DFT (r2SCAN) predicts that the cerium niobium nitride CeNbN3 (P21/m, monoclinic) has a number of electrons in occupied 2p states per N atom of 3.9 and an occupied N 2p band center relative to the valence band maximum of -2.36 eV. r2SCAN+rVV10 gives C5H6FN3O3 (P21/m, monoclinic) a m_e*[100] of 2.4 m0, an electron effective mass along the b axis of 5.1 m0 and a conduction-band effective mass along c of 18 m0. DFT (r2SCAN) predicts that the scandium zirconium aluminum carbide ScZr2AlC (P4/mmm, tetragonal) has a worst-axis resistivity scaling figure of merit ρ_0 × λ of 17.6 ×10⁻¹⁶ Ω m². r2SCAN+U predicts that olivine LiFeAsO4 (Pnma) has an elastic shear modulus of 44.1 GPa, a Young's modulus of 114 GPa, a Poisson's coefficient ν of 0.29, a ρ of 4.27 g/cc, a bulk modulus of 89.3 GPa and a universal anisotropy factor A_U of 0.30. DFT (r2SCAN) gives the rubidium americium oxide Rb2AmO4 (I4/mmm, tetragonal) an energy separation to the next valence band of the same spin of 0.14 eV. DFT (r2SCAN) predicts that Mn3Co (P4/mmm) has a Co local moment of 1.56 μB. DFT (r2SCAN) gives Ba12Ag6Ga (Im-3) an average volume per atom of 41.8 Å³/atom. DFT (r2SCAN) gives intermetallic Mn2FePt8 (C2/m, monoclinic) a net magnetization of 0.40 Bohr magnetons per atom. DFT (r2SCAN) predicts that intermetallic NiPt (Pmmn, orthorhombic) has a worst-axis resistivity scaling figure of merit ρ_0 × λ of 6.92 ×10⁻¹⁶ Ω m² and a current spin polarization of 16 %. DFT (r2SCAN) predicts that C11H18BNO5 (P21, monoclinic) has a bandgap (r2SCAN, SOC not included) of 4.27 eV. DFT (r2SCAN) gives intermetallic Ti2Ni3Zn2 (R-3m, rhombohedral) a ΔE_f of -0.35 eV per atom. r2SCAN+U gives monoclinic V2O3 a ΔE_f of -2.52 eV per atom. Measurements on V2O3 (hexagonal, R-3c) find a formation enthalpy of -1218.8 kJ/mol (298 K). hybrid DFT (HSE06) gives the rubidium thallium uranium chloride RbTlUCl6 (P-31c, trigonal) a calculated band gap E_g of 3.23 eV. r2SCAN+rVV10 gives intermetallic Ba2AuBi2 (C2/m, monoclinic) a ΔE_f of -0.93 eV per atom. DFT (r2SCAN) predicts that the lutetium palladium arsenide LuPdAs (P-62m, hexagonal) has an unscreened plasma frequency of 1.38 eV, a root mean square (RMS) electron velocity on the Fermi surface of 3.72 ×10⁵ m/s, a ρλ of 103 ×10⁻¹⁶ Ω m², a plasma frequency along the direction where it is lowest of 1.11 eV, a maximum plasma energy ħω_p of 1.80 eV and a product of resistivity and electron mean free path along the most favourable axis of 62.5 ×10⁻¹⁶ Ω m². DFT (r2SCAN) gives intermetallic Ca4Ag3Ga (Pmm2, orthorhombic) a density of electronic states at ε_F of 0.65 per eV per atom. DFT (r2SCAN) predicts that Cu5PS4Cl2 (Amm2, orthorhombic) has a minimum P–S interatomic distance of 2.07 angstrom, a minimum Cu–S interatomic distance of 2.26 angstrom and a minimum Cu–Cl interatomic distance of 2.39 angstrom. DFT (r2SCAN) gives the scandium gallium silicide ScGaSi (Cmcm, orthorhombic) a CIELAB lightness L* of 80, a CIELAB a* (+ red, − green) of -3, a b* value of 3 and a CIELAB chroma C* of 4. r2SCAN shifted to the HSE06 gap gives NaGdRe4O16·4H2O (P-4n2, tetragonal) an ordinary refractive index at 589 nm of 1.86 and a refractive index along the c axis at 589 nm of 1.84. DFT (r2SCAN) predicts that BaCuZn2 (R3m) has a ΔE_f of -0.19 eV per atom. DFT (r2SCAN) predicts that intermetallic Pd4Zn (R-3m, rhombohedral) has a density of electronic states at ε_F of 0.72 per eV per atom. DFT (r2SCAN) gives Mg2Pd2Ga3 (C2/m) an elastic stiffness C11 of 136 GPa, an elastic stiffness C12 of 59.2 GPa, an elastic stiffness C13 of 57.4 GPa, an elastic stiffness C22 of 175 GPa, an elastic stiffness C23 of 80.1 GPa and an elastic stiffness C33 of 150 GPa. DFT (r2SCAN) gives the zirconium oxide Zr6O (P-31c, trigonal) an interband ε_2 averaged over 800–2500 nm of 42. r2SCAN + spin-orbit coupling gives Li2CaAt4 (C2/m, monoclinic) a r2SCAN E_g w/ SOC of 2.60 eV.